DFT results

DFT (r2SCAN) gives W3Ni3SiP2 (P-62m) a centroid of the occupied nickel d states of -2.93 eV.